DFT results

Task: estimate the one-shot HSE06 on r2SCAN+rVV10 orbitals and geometries result for a free-standing (101) film of 8 cation layers cut from polar orthorhombic (Pca21) ZrO2 (polar axis c, with 3 NH3 taken up on each face per 37 Å² cell) (remark: this method missed its lab check; it may have no barrier to the lower form; sensitive to the arrangement of H; only metastable; the k-mesh can miss a band edge).
Answer: ionization energy from the bulk VBM at the positive polar surface 4.94 eV and depth of the bulk valence band maximum below the vacuum level of the negative polar face 6.80 eV

Q: What does r2SCAN-D4//ωB97X-D3(BJ) give for the gas-phase dissociation SnCl3(OiPr) → SnCl3 + OiPr (remark: not checked against measurements)?
A: The 0 K bond dissociation energy is 2.92 eV.

Task: estimate the r2SCAN+rVV10 result for the reaction Si-CH3 + H2O → Si-OH + CH4 of one molecule with one Si-CH3 bond in organosilicate glass (SiCOH) with one methyl group to each Si (modelled as Si22C22O33H66) (mean over 3 typical bonds) (remark: this method missed its lab check on reaction energies; the glass is a bond-switching model).
Answer: ΔE_r (free gas + empty glass → reacted glass + free gaseous byproduct, < 0 if favorable) -1.20 eV

Task: estimate the DFT-r2SCAN result for an O atom (bonded to 1 In and 2 Zn; 3.65 Å from the defect) at interstitial H (charge -1; as H on metal; nearest metals In at 1.8 Å, Ga at 2.8 Å, In at 3.1 Å, In at 3.1 Å and Zn at 3.2 Å) in a-InGaZnO4 (low density, 4.75 g/cc) (remark: not checked against measurements; a learned potential made the glass; usually not the lowest form at this charge; without the cell's charged background, about 0.2 eV higher per unit of positive charge; with the core hole its sign may differ).
Answer: initial-state oxygen 1s core-electron binding energy minus its mean value in the film without defects -0.69 eV and defect-induced initial-state shift in the O 1s binding energy of the same atom 0.00 eV

Q: What does harmonic transition-state theory on RPBE//rev-vdW-DF2 give for the reaction TiBr4* + SiI3* → TiBr3* + SiBrI3* on Si-terminated TiSi(210) (axes b < c < a) (remark: an adsorbate has partly split; close to its periodic image, so may depend on the cell's size; a lower path, on which other bonds change too, may exist; a much lower path may exist; no saddle was found on the path)?
A: The log10 of the forward rate constant in s⁻¹ at 200 °C, per site at unit coverages is -4.8, the log10 of the forward rate constant in s⁻¹ at 300 °C, per site at unit coverages is -1.6, the log10 of the forward rate constant in s⁻¹ at 400 °C, per site at unit coverages is 0.7 and the log₁₀(k_−1/s⁻¹), reverse step, per site with θ = 1 for each reacting adsorbate, T = 300 °C is -2.0.

Task: estimate the r2SCAN+rVV10 result for the reaction MoOF4 → MoOF3* + F* (opening one of the surface's Si-O bonds) on amorphous SiO2 with 4.1 OH per nm² (1.45 nm² cell) (remark: one patch of a glass that a learned potential made; the slab has a lower form).
Answer: Mo-O distance of the bond formed in the reaction, in the product geometry 1.87 Å and F-Si distance of the bond formed in the reaction, in the product geometry 1.57 Å

Q: What does rev-vdW-DF2 give for Pt(111) with adsorbed PO?
A: The total net Bader charge summed over the adsorbate atoms is 0.33 e, the ΔΦ_ads at an area of 1.29 nm² per adsorbate is 0.42 eV and the highest adsorbate normal-mode frequency (harmonic approximation) is 1217 cm^-1.

Q: What does DFT (LDA) give for GaN in the layered hexagonal phase, with the layers constrained to be flat (stress-free)?
A: The cell length a is 3.278 Å and the lattice parameter c is 4.679 Å.

Task: estimate the scalar-relativistic r2SCAN result for an isolated Ti⁰–V⁰ atom pair (lowest electronic state found, spin-unrestricted).
Answer: number of spin-up minus spin-down electrons with the atoms 0.5 Å apart 1, number of spin-up minus spin-down electrons with the atoms 0.6 Å apart 1, number of spin-up minus spin-down electrons with the atoms 0.7 Å apart 1, number of spin-up minus spin-down electrons with the atoms 0.8 Å apart 1, number of spin-up minus spin-down electrons with the atoms 0.9 Å apart 1 and number of spin-up minus spin-down electrons with the atoms 1 Å apart 1

Task: estimate the harmonic transition-state theory on r2SCAN+rVV10//rev-vdW-DF2 result for the reaction CHNH2* → NH2* + CH* on Al-terminated Al3Ti(110) (remark: the same calculation in rev-vdW-DF2 missed its lab check on barriers).
Answer: log10 of the forward rate coefficient in s⁻¹ at 200 °C 7.8, log10 of the forward rate coefficient in s⁻¹ at 300 °C 8.8, log10 of the forward rate coefficient in s⁻¹ at 400 °C 9.6 and log₁₀(k_−1/s⁻¹), reverse step, per site with θ = 1 for each reacting adsorbate, T = 300 °C -3.8

Q: What does DFT-HSE06 give for V_O + 2 F near the a-Al2O3/a-In3GaZn2O8 interface (0.4 Å into the amorphous In3GaZn2O8 from interface 1) (remark: one site in one model; not checked against measurements)?
A: The E_bind(2 F) referenced to free atoms, positive for binding, q = 0 for both initial and final states is 9.75 eV.

Task: estimate the r2SCAN-D4//ωB97X-D3(BJ) result for the gas-phase dissociative ionization e⁻ + MoF3(NH2) → MoF2(NH2) + F⁺ + 2 e⁻ (remark: not checked against measurements).
Answer: thermochemical threshold at 0 K 22.27 eV

Q: What does r2SCAN-D4//ωB97X-D3(BJ) give for the gas-phase dissociative electron attachment e⁻ + SnMeBr3 → SnMeBr2⁻ + Br (remark: not checked against measurements)?
A: The thermochemical threshold at 0 K is 0.10 eV.

Task: estimate the B3LYP-D4/C-PCM result for the aqueous cleavage of the In-O bond of In(OH)2(H2O)-OSn(OH)3 (a cluster model of an oxide of In, Ga, Zn or Sn, such as IGZO or ITO) by H2O2 (keeping its O-O bond) (3 further explicit waters, etchant at 1 mol/L, a path on which the metal first binds the new group) (remark: this method missed its lab check; the metal has fewer neighbors than in many solids, so may react far more easily than its film; the metal may hold too few waters; ωB97M-V's barriers on metals are below measured ones; forms with a further bridge, which can be much lower, were left out).
Answer: increase in Gibbs energy at 25 °C across the pair of points setting the barrier in ωB97M-V 35.5 kJ mol⁻¹

Task: estimate the HSE06 on r2SCAN geometries result for a Zn atom (bonded to 4 O; 2.60 Å from the defect) at interstitial H (charge +1; as a hydroxyl; nearest metals In at 2.6 Å, Zn at 2.6 Å, In at 2.7 Å, In at 2.8 Å and Ga at 3.2 Å) in amorphous multicomponent oxide with In, Ga and Zn cations in a mole ratio of 4:1:1 (remark: such values missed their lab check; a learned potential made the glass).
Answer: zinc-67 quadrupolar coupling C_Q 25.8 MHz

Q: What does DFT-r2SCAN give for an O atom (bonded to 2 Ga and 1 Zn; 2.86 Å from the defect) at interstitial H (charge +1; as a hydroxyl; nearest metals Ga at 2.4 Å, Ga at 2.5 Å, Ga at 2.5 Å, Zn at 2.6 Å and Zn at 2.7 Å) in amorphous Ga-Zn oxide (Ga:Zn = 1:1) (remark: such values missed their lab check; a learned potential made the glass)?
A: The nuclear quadrupole coupling constant C_Q of ¹⁷O is 5.57 MHz and the asymmetry parameter η of the electric field gradient tensor is 0.72.